{"compound": "Ge₃Si₅", "space_group": "Cmm2", "system": "-0.8% [010] uniaxial strain", "method": "DFT (PBEsol)", "lowest zone-centre optic mode frequency (negative when imaginary) [1/cm]": 82.68}